DFT results

double perovskite La$_2$NiTiO$_6$(010) slab, 11.1 Å film | WC | calculated band gap 0.75 eV
rhombohedral LiCrSe$_2$(11$\bar{2}$0) slab (No. 166), 14.6 Å film | PBEsol+DMFT | maximum long-time d-shell magnetic moment in the paramagnetic phase 3.318 Bohr magnetons | largest unscreened (instantaneous) d-shell local moment 3.519 Bohr magnetons